DFT results

With DFT-PBEsol, we obtain for the (001) monoclinic SnGeO<sub>4</sub> surface (space group #14) (d<sub>slab</sub> = 9.8 Å) a mean NN distance of 1.886 Å, a slab thickness d between the centres of the outermost atoms of 9.334 Å and a minimum distance between any two atoms of 1.796 Å.